r²SCAN+rVV10 with HSE06 band edges run on 2H-MoTe₂ (P6₃/mmc, No. 194), point defect Wᵢ, dopant-favourable growth limit, μ_W − μ_W(elemental) = 0 eV (remark: not converged with the cell's size; a lower state may be missing; not checked against measurements) finished: charge-state -1 formation energy (E_F at the VB maximum) = 4.20 eV